Relaxed structures from a DFT study of CH3C(O)CHCCH2 adsorbed on Si-terminated IrSi(011) (axes b < a < c) precovered with 2.5 OH per nm²

They can include metastable forms and reference structures, such as a clean host or a free molecule. Learned potentials proposed many of the starting structures, and made any amorphous part.

A slab (C5H10Ir48O5Si48), relaxed in rev-vdW-DF2 with the first 48 atoms held:
116
Lattice="13.176 0 0 -5.5698 11.9409 0 0 0 25" pbc="T T F"
Si 6.923 2.416 6
Si -0.296 2.818 6
Si 2.237 5.401 6
Si 8.194 5.803 6
Si -2.449 8.386 6
Si 3.507 8.788 6
Si 6.04 11.371 6
Si -1.179 11.774 6
Ir 0.398 0.6 6.788
Ir 4.62 2.107 6.788
Ir 8.888 3.585 6.788
Ir -0.066 5.092 6.788
Ir 4.201 6.571 6.788
Ir 8.423 8.078 6.788
Ir -0.485 9.556 6.788
Ir 3.737 11.063 6.788
Ir 6.696 0.194 7.05
Ir 10.963 1.672 7.05
Ir 2.009 3.179 7.05
Ir 6.277 4.657 7.05
Ir -2.677 6.164 7.05
Ir 1.59 7.643 7.05
Ir 5.812 9.15 7.05
Ir -3.096 10.628 7.05
Si 2.703 0.961 7.837
Si 8.66 1.364 7.837
Si 11.193 3.947 7.837
Si 3.973 4.349 7.837
Si 6.506 6.932 7.837
Si -0.713 7.334 7.837
Si 1.82 9.917 7.837
Si 7.777 10.319 7.837
Si 12.434 0.724 8.916
Si 5.215 1.126 8.916
Si 7.747 3.709 8.916
Si 0.528 4.111 8.916
Si 3.061 6.694 8.916
Si 9.018 7.096 8.916
Si -1.625 9.68 8.916
Si 4.331 10.082 8.916
Ir 10.131 0.415 9.704
Ir 1.222 1.894 9.704
Ir 5.444 3.401 9.704
Ir 9.712 4.879 9.704
Ir 0.758 6.386 9.704
Ir 5.025 7.864 9.704
Ir -3.929 9.371 9.704
Ir 0.339 10.849 9.704
Ir 7.505 1.502 9.879
Ir -1.375 2.964 9.897
Ir 2.825 4.483 9.884
Ir -1.858 7.465 9.9
Ir 6.624 10.461 9.913
Ir -2.258 11.905 9.878
Ir 7.133 5.978 9.95
Ir 2.432 8.956 9.956
Si 3.502 2.262 10.681
Si 9.507 2.631 10.695
Si -1.185 5.247 10.71
Si 4.813 5.608 10.695
Si 7.317 8.268 10.675
Si 0.128 8.597 10.741
Si 2.64 11.242 10.658
Si -4.549 11.605 10.687
Si 3.817 7.957 11.846
Si 0.084 2.052 11.926
Si 6.041 2.372 11.915
Si 8.527 5.001 11.873
Si 1.366 5.403 11.872
Si -3.326 8.374 11.906
Si -0.793 10.962 11.908
Si 5.114 11.388 11.904
Ir 6.846 0.15 12.414
Ir 10.916 1.755 12.512
Ir 2.136 3.183 12.454
Ir 6.199 4.676 12.473
Ir -2.604 6.158 12.528
Ir 5.865 9.163 12.485
Ir -3.144 10.735 12.474
Ir 1.517 7.717 12.588
Ir 4.115 1.204 12.662
Ir 8.305 2.749 12.701
Ir -0.562 4.24 12.749
Ir 3.614 5.731 12.712
Ir 7.833 7.158 12.727
Ir 7.411 11.741 12.676
Ir -1.071 8.762 12.753
Ir 3.226 10.102 12.803
Si 10.274 3.913 13.386
Si -0.351 6.518 13.406
Si 8.181 9.572 13.439
Si 5.577 6.761 13.497
Si 8.978 0.562 13.591
Si 1.815 0.957 13.56
Si 4.32 3.474 13.595
Si 0.918 9.926 13.63
C 5.389 8.823 14.385
C 4.112 9.455 14.705
C 7.619 7.723 14.857
O 8.22 9.02 15.026
C 6.102 7.846 15.135
O 1.835 1.148 15.219
O 9.023 0.603 15.256
O 4.402 3.478 15.253
H 3.417 8.809 15.268
O 0.847 10.188 15.281
H 4.31 10.37 15.29
H 9.368 6.646 15.505
H 7.846 5.713 15.619
H 8.282 0.118 15.668
H 1.299 0.511 15.723
H 3.811 2.82 15.666
C 8.298 6.708 15.742
H 0.05 9.851 15.723
H 5.771 7.609 16.157
H 8.187 7.023 16.797

A slab (C5H10Ir48O5Si48), relaxed in rev-vdW-DF2 with the first 48 atoms held:
116
Lattice="13.176 0 0 -5.5698 11.9409 0 0 0 25" pbc="T T F"
Si 6.923 2.416 6
Si -0.296 2.818 6
Si 2.237 5.401 6
Si 8.194 5.803 6
Si -2.449 8.386 6
Si 3.507 8.788 6
Si 6.04 11.371 6
Si -1.179 11.774 6
Ir 0.398 0.6 6.788
Ir 4.62 2.107 6.788
Ir 8.888 3.585 6.788
Ir -0.066 5.092 6.788
Ir 4.201 6.571 6.788
Ir 8.423 8.078 6.788
Ir -0.485 9.556 6.788
Ir 3.737 11.063 6.788
Ir 6.696 0.194 7.05
Ir 10.963 1.672 7.05
Ir 2.009 3.179 7.05
Ir 6.277 4.657 7.05
Ir -2.677 6.164 7.05
Ir 1.59 7.643 7.05
Ir 5.812 9.15 7.05
Ir -3.096 10.628 7.05
Si 2.703 0.961 7.837
Si 8.66 1.364 7.837
Si 11.193 3.947 7.837
Si 3.973 4.349 7.837
Si 6.506 6.932 7.837
Si -0.713 7.334 7.837
Si 1.82 9.917 7.837
Si 7.777 10.319 7.837
Si 12.434 0.724 8.916
Si 5.215 1.126 8.916
Si 7.747 3.709 8.916
Si 0.528 4.111 8.916
Si 3.061 6.694 8.916
Si 9.018 7.096 8.916
Si -1.625 9.68 8.916
Si 4.331 10.082 8.916
Ir 10.131 0.415 9.704
Ir 1.222 1.894 9.704
Ir 5.444 3.401 9.704
Ir 9.712 4.879 9.704
Ir 0.758 6.386 9.704
Ir 5.025 7.864 9.704
Ir -3.929 9.371 9.704
Ir 0.339 10.849 9.704
Ir 7.507 1.497 9.874
Ir -1.375 2.969 9.889
Ir 2.815 4.468 9.89
Ir 7.123 5.966 9.888
Ir -1.857 7.459 9.904
Ir 2.428 8.924 9.891
Ir -2.25 11.923 9.885
Ir 6.64 10.468 10.008
Si 3.507 2.261 10.71
Si 9.492 2.65 10.689
Si -1.185 5.24 10.724
Si 4.824 5.632 10.659
Si 0.128 8.614 10.711
Si 2.619 11.217 10.673
Si -4.53 11.621 10.693
Si 7.308 8.236 10.773
Si 0.077 2.015 11.898
Si 6.07 2.461 11.905
Si 8.57 5.093 11.883
Si 1.391 5.38 11.867
Si 3.919 8.001 11.922
Si -3.267 8.382 11.869
Si -0.777 10.995 11.898
Si 5.135 11.369 11.896
Ir 6.825 0.231 12.441
Ir 6.257 4.796 12.426
Ir 10.896 1.782 12.469
Ir 2.126 3.147 12.507
Ir 1.563 7.74 12.496
Ir -3.125 10.732 12.462
Ir 3.63 5.729 12.639
Ir -2.551 6.186 12.573
Ir 4.182 1.259 12.714
Ir 8.314 2.807 12.714
Ir 5.834 9.126 12.713
Ir 3.214 10.206 12.681
Ir 7.38 11.713 12.707
Ir -0.526 4.239 12.77
Ir 7.968 7.299 12.804
Ir -1.02 8.78 12.751
Si 10.298 3.939 13.374
Si -0.291 6.538 13.399
Si 1.929 0.896 13.492
Si 8.985 0.572 13.566
Si 4.354 3.563 13.562
Si 5.606 6.83 13.607
Si 8.377 9.529 13.637
Si 0.953 9.958 13.577
C 7.11 10.418 14.707
C 5.895 9.605 14.823
C 6.962 11.824 15.041
H 5 10.156 15.145
O 9.111 0.52 15.233
O 1.556 0.934 15.185
O 4.575 3.72 15.215
O 0.999 10.186 15.236
H 11.501 0.139 15.315
O 5.509 6.698 15.265
C 0.248 0.897 15.447
H -0.148 2.963 15.424
H 6.021 8.694 15.412
H 5.232 5.798 15.539
H 2.897 11.842 15.632
H 4.324 2.949 15.754
H 0.456 9.572 15.759
C -0.254 2.111 16.135
H 11.875 2.03 16.448
H 0.394 2.351 16.992

A slab (C5H10Ir48O5Si48), relaxed in rev-vdW-DF2 with the first 48 atoms held:
116
Lattice="13.176 0 0 -5.5698 11.9409 0 0 0 25" pbc="T T F"
Si 6.923 2.416 6
Si -0.296 2.818 6
Si 2.237 5.401 6
Si 8.194 5.803 6
Si -2.449 8.386 6
Si 3.507 8.788 6
Si 6.04 11.371 6
Si -1.179 11.774 6
Ir 0.398 0.6 6.788
Ir 4.62 2.107 6.788
Ir 8.888 3.585 6.788
Ir -0.066 5.092 6.788
Ir 4.201 6.571 6.788
Ir 8.423 8.078 6.788
Ir -0.485 9.556 6.788
Ir 3.737 11.063 6.788
Ir 6.696 0.194 7.05
Ir 10.963 1.672 7.05
Ir 2.009 3.179 7.05
Ir 6.277 4.657 7.05
Ir -2.677 6.164 7.05
Ir 1.59 7.643 7.05
Ir 5.812 9.15 7.05
Ir -3.096 10.628 7.05
Si 2.703 0.961 7.837
Si 8.66 1.364 7.837
Si 11.193 3.947 7.837
Si 3.973 4.349 7.837
Si 6.506 6.932 7.837
Si -0.713 7.334 7.837
Si 1.82 9.917 7.837
Si 7.777 10.319 7.837
Si 12.434 0.724 8.916
Si 5.215 1.126 8.916
Si 7.747 3.709 8.916
Si 0.528 4.111 8.916
Si 3.061 6.694 8.916
Si 9.018 7.096 8.916
Si -1.625 9.68 8.916
Si 4.331 10.082 8.916
Ir 10.131 0.415 9.704
Ir 1.222 1.894 9.704
Ir 5.444 3.401 9.704
Ir 9.712 4.879 9.704
Ir 0.758 6.386 9.704
Ir 5.025 7.864 9.704
Ir -3.929 9.371 9.704
Ir 0.339 10.849 9.704
Ir -1.375 2.95 9.887
Ir 2.813 4.487 9.872
Ir 7.12 5.951 9.885
Ir -1.862 7.473 9.884
Ir 2.427 8.941 9.886
Ir 6.637 10.455 9.896
Ir 3.331 0.024 9.979
Ir 7.511 1.484 9.96
Si 3.51 2.308 10.682
Si 9.519 2.647 10.703
Si -1.183 5.25 10.677
Si 4.819 5.635 10.666
Si 7.303 8.238 10.71
Si 0.13 8.606 10.691
Si 2.64 11.203 10.729
Si -4.542 11.579 10.748
Si 0.11 2.043 11.903
Si 6.042 2.429 11.918
Si 8.589 5.045 11.914
Si 1.367 5.404 11.912
Si 3.913 8.056 11.922
Si -3.294 8.421 11.883
Si -0.814 11.011 11.869
Si 5.232 11.4 11.874
Ir 6.236 4.769 12.44
Ir 10.95 1.81 12.52
Ir 2.173 3.186 12.463
Ir -2.542 6.196 12.454
Ir 1.579 7.734 12.468
Ir 5.938 9.191 12.53
Ir 3.637 5.787 12.649
Ir -3.127 10.71 12.614
Ir 8.334 2.817 12.701
Ir -0.556 4.234 12.671
Ir 7.932 7.22 12.728
Ir -1.034 8.738 12.73
Ir 6.735 0.241 12.752
Ir 3.273 10.267 12.799
Ir 7.468 11.779 12.764
Ir 4.1 1.196 12.899
Si 0.952 9.86 13.346
Si 9.114 0.608 13.387
Si 8.162 9.502 13.42
Si 1.81 0.999 13.583
Si 4.321 3.651 13.585
Si 10.321 3.983 13.588
Si -0.352 6.504 13.568
Si 5.617 6.901 13.56
C 6.152 0.708 14.785
C 4.69 0.809 14.764
H 6.58 1.711 14.962
O 4.482 3.722 15.24
O 10.264 4.107 15.242
O -0.274 6.389 15.233
O 5.466 6.85 15.229
O 1.694 1.089 15.296
H 4.834 4.588 15.533
H 6.547 0.022 15.552
H 10.852 4.8 15.599
H 0.3 7.044 15.666
H 6.006 7.498 15.713
C 3.973 0.655 15.958
C 2.619 0.848 16.205
H 4.57 0.455 16.855
H 1.251 0.082 17.649
C 2.068 0.818 17.591
H 1.628 1.8 17.826
H 2.837 0.579 18.334

A slab (C5H10Ir48O5Si48), relaxed in rev-vdW-DF2 with the first 48 atoms held:
116
Lattice="13.176 0 0 -5.5698 11.9409 0 0 0 25" pbc="T T F"
Si 6.923 2.416 6
Si -0.296 2.818 6
Si 2.237 5.401 6
Si 8.194 5.803 6
Si -2.449 8.386 6
Si 3.507 8.788 6
Si 6.04 11.371 6
Si -1.179 11.774 6
Ir 0.398 0.6 6.788
Ir 4.62 2.107 6.788
Ir 8.888 3.585 6.788
Ir -0.066 5.092 6.788
Ir 4.201 6.571 6.788
Ir 8.423 8.078 6.788
Ir -0.485 9.556 6.788
Ir 3.737 11.063 6.788
Ir 6.696 0.194 7.05
Ir 10.963 1.672 7.05
Ir 2.009 3.179 7.05
Ir 6.277 4.657 7.05
Ir -2.677 6.164 7.05
Ir 1.59 7.643 7.05
Ir 5.812 9.15 7.05
Ir -3.096 10.628 7.05
Si 2.703 0.961 7.837
Si 8.66 1.364 7.837
Si 11.193 3.947 7.837
Si 3.973 4.349 7.837
Si 6.506 6.932 7.837
Si -0.713 7.334 7.837
Si 1.82 9.917 7.837
Si 7.777 10.319 7.837
Si 12.434 0.724 8.916
Si 5.215 1.126 8.916
Si 7.747 3.709 8.916
Si 0.528 4.111 8.916
Si 3.061 6.694 8.916
Si 9.018 7.096 8.916
Si -1.625 9.68 8.916
Si 4.331 10.082 8.916
Ir 10.131 0.415 9.704
Ir 1.222 1.894 9.704
Ir 5.444 3.401 9.704
Ir 9.712 4.879 9.704
Ir 0.758 6.386 9.704
Ir 5.025 7.864 9.704
Ir -3.929 9.371 9.704
Ir 0.339 10.849 9.704
Ir 7.515 1.501 9.899
Ir -1.373 2.967 9.911
Ir 2.826 4.49 9.885
Ir 7.12 5.972 9.906
Ir -1.86 7.468 9.902
Ir 2.439 8.938 9.881
Ir 6.629 10.45 9.914
Ir -2.256 11.914 9.876
Si 3.502 2.272 10.689
Si 9.527 2.634 10.714
Si -1.17 5.253 10.712
Si 4.815 5.625 10.703
Si 7.322 8.229 10.741
Si 0.143 8.617 10.68
Si 2.626 11.221 10.728
Si -4.559 11.613 10.712
Si 8.577 5.061 11.84
Si 6.067 2.454 11.922
Si 1.366 5.453 11.925
Si 3.926 8.061 11.895
Si -3.331 8.48 11.878
Si -0.746 11.027 11.92
Si 5.249 11.397 11.909
Si 0.084 2.097 11.957
Ir 6.837 0.226 12.537
Ir 2.133 3.234 12.461
Ir 6.256 4.789 12.493
Ir -2.607 6.297 12.53
Ir 1.586 7.8 12.452
Ir -3.089 10.8 12.47
Ir 10.934 1.814 12.59
Ir 6.031 9.132 12.569
Ir 4.142 1.282 12.69
Ir 8.327 2.823 12.688
Ir 3.651 5.797 12.732
Ir -1.048 8.779 12.67
Ir 7.485 11.777 12.748
Ir -0.596 4.309 12.758
Ir 3.296 10.231 12.75
Ir 8.034 7.223 13.015
Si 9.057 0.588 13.4
Si 5.652 6.917 13.438
Si 1.86 1.021 13.587
Si 4.326 3.563 13.596
Si 10.231 4.062 13.588
Si -0.31 6.598 13.561
Si 8.238 9.598 13.584
Si 0.95 9.914 13.592
C 9.529 6.554 14.424
C 9.53 5.13 15.043
O 4.451 3.556 15.25
O -0.059 6.685 15.22
O 8.69 9.567 15.215
O 1.899 1.161 15.252
H 8.521 4.797 15.336
O 0.877 9.948 15.251
C -3.133 7.537 15.373
H 0.236 5.85 15.626
H 0.577 9.098 15.629
H 1.446 0.437 15.723
H 3.966 2.826 15.677
C -3.478 8.812 15.729
H 10.161 5.114 15.948
H -2.335 7.138 16.008
H -2.249 10.433 16.375
C -2.749 9.549 16.808
H -1.993 8.919 17.292
H -3.457 9.91 17.57
